crystal & space group & case & method & remark & result \\
\hline
a free-standing (100) film of 8 cation layers cut from tetragonal (P42/nmc) HfO2 & - & indexed on a 3.6 × 3.6 × 5.2 Å cell, 2×1 cell, bare & r²SCAN+rVV10 & not checked against measurements; it may have no barrier to the lower form; only metastable & effective coordination number in cation layer 7 (counted from the face with the higher vacuum level) 6.3; effective coordination number in cation layer 8 (counted from the face with the higher vacuum level) 5.6 \\
monoclinic O2Zr & P2_1/c & F_O-Ga_Zr complex, charge -1, spin 1/2, on the O site with 3 Zr at a mean 2.09 Å, about C1 symmetry, nucleus: F with 2 Zr at 2.09 to 2.21 Å, part of the defect, 2.43 Å from the atom with the most spin & r²SCAN on HSE06 geometries & this charge is never the stable one; in a test radical the isotropic part was over 25% off the all-electron value & isotropic ¹⁹F hyperfine coupling a 443 MHz; axial ¹⁹F hyperfine coupling b (A∥ = a + 2b) 33.2 MHz \\
chromium impurity at the CSL Σ3 (111)[1-10] symmetric tilt boundary in face-centred cubic copper & - & substituting for Cu on the boundary plane, one solute atom per 0.66 nm² & DFT (r2SCAN) & this method missed its lab check & segregation energy from a substitutional site in bulk Cu (negative if bound) 0.03 eV \\
Si2H6 adsorbed on Mo(321) precovered with 10.8 F per nm² & - & 1.11 nm² cell & rev-vdW-DF2 & a rough estimate, and no saddle; the path's top lies elsewhere & energy to press the molecule through the layer, relative to the gas 0.36 eV \\